{"compound": "orthorhombic TaPt6Ga", "space_group": "Amm2, no. 38", "method": "MACE-MPA-0 (machine-learned potential)", "Hill shear modulus [GPa]": 81.03, "polycrystalline Young's modulus (Hill) [GPa]": 218.8, "highest Γ-point phonon frequency of the simulation cell [cm^-1]": 190.0, "E − E(P4/mmm ordering) [meV per atom]": 10.09, "Poisson's ratio (Voigt–Reuss–Hill average)": 0.350, "polycrystalline longitudinal elastic wave velocity vl [km/s]": 4.308}
{"compound": "monoclinic BeZn3S3Se", "space_group": "Cm, no. 8", "method": "r2SCAN", "bulk modulus [GPa]": 79}